Calculated properties

Formula & Space group & Functional & Elastic tensor component C11 [GPa] & Elastic tensor component C12 [GPa] & Elastic tensor component C13 [GPa] & Elastic tensor component C22 [GPa] & Elastic tensor component C23 [GPa] & Elastic tensor component C33 [GPa] \\
\hline
CuCoHfS₄ & Imma, no. 74 & r2SCAN & 177 & 56.1 & 71.9 & 173 & 79.4 & 142 \\